Calculated properties

According to ωB97M-V//ωB97X-D3(BJ), the gas-phase dissociation Cu(allyl)2⁺ → Cu(allyl) + allyl⁺ (remark: not checked against measurements) has a ΔE_diss(0 K) of 3.57 eV.